Formula, Symmetry, Functional, Result
Y3Sc3IrSi2, P-62m, r2SCAN, "volume dependence of the magnetic moment, ∂ln m/∂ln V 0.68; inverse volume compressibility 85.4 GPa"
Na2Au2SeS, Amm2, r2SCAN, electron effective mass 0.51 m_e
C₈H₇F₃O₆PbS, P1̄, HSE06, calculated E_gap 3.3 eV
wurtz-kesterite Ag₂CdSnS₄, -, r2SCAN+rVV10, K/μ 4.69; longitudinal wave speed cL 3.93 km/s; transverse sound velocity 1.60 km/s; average elastic wave velocity vm 1.81 km/s; Debye temperature θD 186 K; minimum phonon thermal conductivity 0.47 W/(m K)
Sr₂Cu₄BiAs₃, P4̄m2, r2SCAN, reflectance dip wavelength 630 nm; reflectance at the dip minimum 29 %
Sr₂Pd₂Sb, C2/c, r2SCAN+rVV10, interband imaginary permittivity ε″ at 0.5 eV 44; interband imaginary permittivity ε″ at 0.75 eV 20; interband imaginary permittivity ε″ at 1 eV 14; interband imaginary permittivity ε″ at 1.25 eV 22; interband imaginary permittivity ε″ at 1.5 eV 19; interband imaginary permittivity ε″ at 2 eV 13
MgIn6Br8, R-3, r2SCAN+rVV10, atomic volume 33 Å³ per atom
Y₂InN, Cmcm, r2SCAN, D(EF) 0.31 per eV per atom
La₂Au₃GaGe₄, P4̄m2, r2SCAN, dNN(Au–Ge) 2.50 angstrom; dNN(Ga–Ge) 2.63 angstrom; dNN(La–Ge) 3.40 angstrom
La₃Rh₂Ge₄, C2/m, r2SCAN, atomic volume 23 Å³ per atom
C₁₂H₁₀CdN₆O₃, P1̄, r2SCAN+rVV10, Vzz at the Cd nucleus -4.58 ×10²¹ V/m²; (Vxx − Vyy)/Vzz at the Cd site 0.37
Ca₂MnPd₃As₄, P4̄m2, r2SCAN, avg. Bader charge (Ca) 1.46 e; avg. Bader charge (Mn) 0.82 e; avg. Bader charge (Pd) -0.52 e; avg. Bader charge (As) -0.55 e